| crystal | space group | system | functional | remark | result |
|---|---|---|---|---|---|
| a Ga dangling bond (backed by three N) near the interface of SiO2 on the polar faces of GaN | - | 0.7 Å into the GaN from interface 1, the Ga face, (0001), of GaN against SiO2, total charge 0, reaction: among the atoms of Ga• + HCl, a step that breaks O-H and forms Ga-Cl | RPBE | one path at one site in one model; a more direct path may be much lower; a doubtful saddle; no saddle lies above both ends; not checked against measurements | saddle-point energy relative to the neutral dangling bond and HCl at infinite separation 1.53 eV |
| alpha-Ge | - | Alᵢ, charge +1, no free-carrier scattering | HSE06 (partly with r²SCAN force constants) + T-matrix and Boltzmann transport | the same calculation in r2SCAN missed its lab check on dopants that give free carriers; from a small supercell, whose images affect the defect strongly | threshold defect concentration (10% decrease in lattice thermal conductivity κ_lat, 300 K) 1.6e+19 cm⁻³; threshold defect concentration (50% decrease in lattice thermal conductivity κ_lat, 300 K) 3.4e+20 cm⁻³ |
| zinc-blende GaAs | F-43m | O on As's site next to O on As's site, in its lowest form at each charge | HSE06 | - | ΔE_form at ε_vol = -1.5% (hydrostatic), q = +2, E_F at VBM -166 meV; ΔE_form at ε_vol = +1.5% (hydrostatic), q = +2, E_F at VBM 153 meV; strain-induced change in formation energy of the defect in charge state +2 with the Fermi level at the valence band maximum, most favourable orientation, (001) biaxial strain of -2% -151 meV; strain-induced change in formation energy of the defect in charge state +2 with the Fermi level at the valence band maximum, most favourable orientation, (001) biaxial strain of +2% 450 meV; ΔE_form (-1% strain, uniaxial stress ∥ [110], q = +2, E_F at VBM, most stable orientation) -23 meV; ΔE_form (+1% strain, uniaxial stress ∥ [110], q = +2, E_F at VBM, most stable orientation) 28 meV |
| first intermediate in the aqueous cleavage of the Si-N bond of Si(NH2)3-NHSi(OH)3 (a cluster model of silicon nitride) by water | - | 3 further explicit waters, in pure water, associative path; at this point: adduct | ωB97M-V/SMD//B3LYP-D4 | - | Wiberg index of the scissile Si–N bond to the leaving group 0.73; IAO net charge q(Si) of the central atom 1.73 e; leaving N atom charge (IAO) -1.21 e; Si-O Wiberg bond order (new bond) 0.57 |